Calculated properties

SG4 gives As substituting for Ge (AsGe) in Au3BaGe (C2/m, No. 12) (substitution level 1/6) a DOS near E_F (about ±0.4 eV) of 0.383 states/eV per atom.